formula, system, method, remark, harmonic vibrational wavenumber ν̃ [cm-1]
low-cristobalite SiO2(101) (single-silanol coverage: 4.9 nm⁻²), "band of the skeletal bend at C bonded to O and Ru (mixed with the skeletal bend at Ru bonded to seven C and O; the 3rd highest in wavenumber of 3 such; one mode per cell) at the reacting site after the step O-H* + RuCpEt(CO)2 → O-Ru(C5H5)(CO)2* + C2H6, cell covering 1.6 square nanometres", DFT (PBEsol), such values missed their lab check in r2SCAN+rVV10; the product may have lower forms, 447